Computed values

BaSrTa2O6 [P4/mmm] (-1.6% uniaxial strain along [100]) was studied in GGA-PBEsol, where its energy relative to the unstrained cell equals 3.498 meV/atom and its uniaxial stress, positive in tension equals -5.487 GPa.
Within PET-OMAD-S (machine-learned potential), rhombohedral HfZrCN [R3m, No. 160] (-2.25% biaxial strain in the (0001) plane) is found to have an energy relative to the unstrained cell of 17.90 meV/atom and a mean in-plane stress, positive in tension of -10.89 GPa.
Within PET-OMat-S (machine-learned potential), cubic SrVO3 [Pm-3m] (-1% biaxial strain in the (110) plane) is found to have an energy relative to the unstrained cell of 2.265 meV/atom and a mean in-plane stress, positive in tension of -3.091 GPa.
Within GGA-PBE, orthorhombic ZrSb2 [Fddd, No. 70] (-0.75% biaxial strain in the (100) plane) (remark: doubtful) is found to have an energy relative to the unstrained cell of 1.396 meV/atom.
Within PET-OMat-S (machine-learned potential), tetragonal CaMnBi2 [P4/nmm, No. 129] (-1% biaxial strain in the (110) plane) is found to have an energy relative to the unstrained cell of 1.267 meV/atom and a mean in-plane stress, positive in tension of -0.731 GPa.
hexagonal ThGa2 [P6/mmm, No. 191] (+1.5% biaxial strain in the (0001) plane, other dimensions held) was studied in PET-OMat-S (machine-learned potential), where its energy relative to the unstrained cell equals 6.884 meV/atom and its mean in-plane stress, positive in tension equals 3.117 GPa.
Within PET-OMAD-S (machine-learned potential), tetragonal Ta3Mo [P4/mmm, No. 123] (-2.25% biaxial strain in the (001) plane, other dimensions held) is found to have an energy relative to the unstrained cell of 23.28 meV/atom and a mean in-plane stress, positive in tension of -10.30 GPa.
Within r²SCAN, BaSrTi2O6 [P4/mmm] (-0.5% biaxial strain in the (110) plane) is found to have an energy relative to the unstrained cell of 0.897 meV/atom and a mean in-plane stress, positive in tension of -1.983 GPa.
Within PET-OMAD-S (machine-learned potential), rhombohedral LaY [R3m, No. 160] (-1.5% biaxial strain in the (0001) plane, other dimensions held) is found to have an energy relative to the unstrained cell of 3.208 meV/atom and a mean in-plane stress, positive in tension of -1.088 GPa.
Within GGA-PBEsol, CuAu-I ordered In0.5Ga0.5As (+1.5% biaxial strain in the (001) plane, other dimensions held) is found to have an energy relative to the unstrained cell of 4.502 meV/atom and a mean in-plane stress, positive in tension of 1.913 GPa.
Within SevenNet-l3i5 (machine-learned potential), MgZn3Cd2O6 [Cm] (-2% biaxial strain in the (100) plane) is found to have an energy relative to the unstrained cell of 4.642 meV/atom and a mean in-plane stress, positive in tension of -2.692 GPa.
orthorhombic Ag4AlVO6 [F222, No. 22] (+1% uniaxial strain along [010]) was studied in PET-OMat-S (machine-learned potential), where its energy relative to the unstrained cell equals 0.141 meV/atom and its uniaxial stress, positive in tension equals 0.401 GPa.
zinc-blende HgTe (+1.5% shear strain between [110] and [001]) was studied in Stillinger-Weber (force field), where its energy relative to the unstrained cell equals 0.415 meV/atom and its shear stress equals 0.262 GPa.
Within GGA-PBEsol, trigonal BaSb2O6 [P-31m, No. 162] (+1.6% biaxial strain in the (0001) plane) is found to have an energy relative to the unstrained cell of 6.088 meV/atom and a mean in-plane stress, positive in tension of 3.864 GPa.
Within GGA-PBE, monoclinic ordered Sn0.5Ge0.5Te [Pm, No. 6] (+1% biaxial strain in the (001) plane) is found to have an energy relative to the unstrained cell of 1.451 meV/atom and a mean in-plane stress, positive in tension of 0.814 GPa.
Within GGA-PBE, tetragonal NaZnAs [P4/nmm, No. 129] (+1.5% biaxial strain in the (001) plane) is found to have an energy relative to the unstrained cell of 2.431 meV/atom and a mean in-plane stress, positive in tension of 1.259 GPa.
Within PET-OMat-S (machine-learned potential), KLaTi2O6 [I-42m] (+3% biaxial strain in the (001) plane) is found to have an energy relative to the unstrained cell of 19.03 meV/atom and a mean in-plane stress, positive in tension of 8.025 GPa.
Within PET-MAD-S 1.6+D3(BJ) (machine-learned potential), 2H-SiC [P63mc] (-3% uniaxial strain along [1-100], other dimensions held) is found to have an energy relative to the unstrained cell of 13.75 meV/atom and a uniaxial stress, positive in tension of -14.69 GPa.
Within GGA-PBE, Hf2ZrNb2N5 [R-3m] (-1% biaxial strain in the (0001) plane) (remark: doubtful) is found to have an energy relative to the unstrained cell of 3.339 meV/atom.
Within Tersoff (force field), wurtzite ZnO (-1% uniaxial strain along [1-100]) is found to have an energy relative to the unstrained cell of 0.491 meV/atom and a uniaxial stress, positive in tension of -1.271 GPa.
AuCu3-type ScIn3 (-1% biaxial strain in the (111) plane) was studied in GGA-PBEsol, where its energy relative to the unstrained cell equals 1.813 meV/atom and its mean in-plane stress, positive in tension equals -1.240 GPa.
wurtzite GaSb [P63mc] (-2% biaxial strain in the (10-10) plane) was studied in PET-OMAD-S (machine-learned potential), where its energy relative to the unstrained cell equals 6.936 meV/atom and its mean in-plane stress, positive in tension equals -1.993 GPa.
monoclinic ZrO2 (-1% biaxial strain in the (010) plane) was studied in rigid-ion Morse (force field), where its energy relative to the unstrained cell equals 1.822 meV/atom and its mean in-plane stress, positive in tension equals -2.622 GPa.
Ge7Si5 [Cm] (+4.5% shear strain between [001] and [010]) was studied in MACE-MPA-0 (machine-learned potential), where its energy relative to the unstrained cell equals 6.191 meV/atom and its shear stress equals 1.971 GPa.